First-principles data

| Compound | Space group | experiment | Functional | Remark | Magnetic moment [μB/atom] |
|---|---|---|---|---|---|
| Ba2La2Co4O11 | Cmmm | - | r2SCAN+U | - | 0.00 |
| BaCa3Cu2 | No. 6 | - | DFT (r2SCAN) | - | 0.00 |
| BiHgO2Br | Pbcn | - | r2SCAN+D4 | - | 0.00 |
| RbBaVSe4 | No. 11 | - | DFT (PBE) | - | 0.00 |
| Sr2NiPoO6 | No. 12 | - | r2SCAN+U | - | 0.00 |
| CaAuBi | P63mc | - | DFT (r2SCAN) | - | 0.00 |
| Mn2Co | No. 62 | - | DFT (r2SCAN) | - | 0.00 |
| TaWRe | No. 99 | - | DFT (r2SCAN) | - | 0.00 |
| Na5Zr2F13 | No. 12 | - | DFT (r2SCAN) | - | 0.00 |
| BaFe2OSe2 | Pmmn | - | DFT (r2SCAN) | - | 0.00 |
| BaICl (barium chloride iodide) | No. 62 | - | r2SCAN+rVV10 | - | 0.00 |
| YZrCu2In | No. 136 | - | DFT (r2SCAN) | - | 0.00 |
| RbPF6 (rubidium hexafluorophosphate) | No. 194 | - | DFT (r2SCAN) | - | 0.00 |
| CsPd2AuSe4 | No. 12 | - | HSEsol | - | 0.00 |
| SrAc2HfO6 | P21/c | - | DFT (r2SCAN) | - | 0.00 |
| Hf4AsTe3 | No. 187 | - | DFT (r2SCAN) | - | 0.00 |
| TiRuAs | P-62m | - | DFT (r2SCAN) | - | 0.00 |
| RbCuHgF6 | No. 216 | - | hybrid DFT (HSE06) | - | 0.00 |
| FeNiSb2 | P-3m1 | - | r2SCAN+rVV10 | - | 0.00 |
| MnFeGaO4 | Imma | MnFeGaO4 (spinel, Fd-3m): saturation moment per atom 0.119 μB (quenched) | r2SCAN+U | - | 0.00 |
| Cu2TiGa | No. 225 | - | DFT (r2SCAN) | - | 0.00 |
| RaMnO2 | Cmce | - | r2SCAN+U | - | 0.00 |
| Mg2CoO3 | Immm | - | r2SCAN+U | - | 0.00 |
| NbI4F | No. 87 | - | r2SCAN+rVV10 | - | 0.00 |
| Ti2B2C | R-3m | - | DFT (r2SCAN) | - | 0.00 |
| K4Y3U2S10 | R-3m | - | DFT (r2SCAN) | the magnetic order is undecided | 0.26 |
| Sr2Cd3I10 | No. 166 | - | HSE06+D3 | - | 0.00 |
| Ca5CdSn3 | No. 166 | - | DFT (r2SCAN) | - | 0.00 |
| Y3ScO6 | R-3 | - | DFT (PBE) | - | 0.00 |
| Mn2Cr4TeSe7 | No. 160 | - | DFT (r2SCAN) | - | 1.57 |
| CsAlI4 | P6222 | - | DFT (PBE) | - | 0.00 |
| Na2CdSe2 | Pbcn | - | r2SCAN+rVV10 | - | 0.00 |